Computed values

When Pd6CdGa [P-6m2, #187] is calculated with optB86b-vdW (remark: doubtful: the cell and its end members may not have kept one structure), the Pd3Cd–Pd3Ga mixing energy (P63/mmc endmembers as reference) is 17.32 meV per atom.